Simulation summary

When a Zn atom (bonded to 5 O at 2.03 to 2.35 Å) in amorphous InGaZnO4 (defect-free, quenched sample 5) is calculated with r²SCAN (remark: such values missed their lab check; a learned potential made the glass), the nuclear quadrupole coupling constant C_Q of ⁶⁷Zn is -7.4 MHz and the quadrupole asymmetry parameter η is 0.85.